Task: estimate the DFT-r2SCAN result for Mo replacing Ti (Mo_Ti) in Ti2AlSn (P4/mmm) (1 in 16).
Answer: unit-cell edge length a 4.073 Å, unit cell dimension c 4.184 Å, average nearest-neighbor distance at the 12-coordinate dopant site 2.891 Å and atomic volume change ΔΩ/Ω0 -0.434 %

Q: What does DFT-r2SCAN give for Ni replacing Co (Ni_Co) in MnCoSn4 (C2/m) (1 in 4) (remark: doubtful)?
A: The unit-cell edge length a is 9.162 Å, the b is 11.63 Å, the unit cell dimension c is 6.487 Å, the average nearest-neighbor distance at the 10-coordinate dopant site is 2.810 Å and the atomic volume change ΔΩ/Ω0 is 0.738 %.

Task: estimate the DFT-r2SCAN result for Sn replacing Ge (Sn_Ge) (site 1 of 5) in VMo3Ge5Si3 (Pm) (1 in 10).
Answer: unit-cell edge length a 6.302 Å, b 3.389 Å, unit cell dimension c 8.559 Å, average nearest-neighbor distance at the 10-coordinate dopant site 2.825 Å and atomic volume change ΔΩ/Ω0 1.920 %

Task: estimate the DFT-HSE06 result for Sn2GeSi (P2_1/m).
Answer: unit-cell edge length a 7.415 Å, b 4.289 Å, unit cell dimension c 7.417 Å, density ρ 5.047 g/cm3, average distance from each atom to its closest neighbor 2.504 Å and angle between the a and c axes of the conventional cell 109.4 °

Q: What does DFT-r2SCAN give for Ta2NbNi3Al6 (Cm)?
A: The unit-cell edge length a is 10.16 Å, the b is 2.870 Å and the unit cell dimension c is 12.69 Å.

Q: What does DFT-r2SCAN give for Sb replacing Si (Sb_Si) (4-fold site) in La2Pd4AgSi3 (P-4m2) (1 in 12)?
A: The unit-cell edge length a is 4.348 Å, the unit cell dimension c is 10.19 Å, the average nearest-neighbor distance at the 4-coordinate dopant site is 2.806 Å and the atomic volume change ΔΩ/Ω0 is 1.218 %.

Task: estimate the DFT-r2SCAN result for a sheet of HfTaS2Se2.
Answer: unit-cell edge length a 3.557 Å, b 6.193 Å, average distance from each atom to its closest neighbor 2.529 Å, distance between the outermost atomic planes 3.272 Å and average distance between Se and its 3 nearest neighbours 2.630 Å

Q: What does DFT-r2SCAN give for Al substituting for Ge in FeNi2GeO6 (R3) (1 in 4)?
A: The unit-cell edge length a is 4.919 Å, the unit cell dimension c is 13.50 Å, the average nearest-neighbor distance at the 6-coordinate dopant site is 1.913 Å and the atomic volume change ΔΩ/Ω0 is -0.953 %.